Calculated properties

In2Ga2AlSb5 (I-4m2)
functional: HSE06
energy of formation: -0.24 eV per atom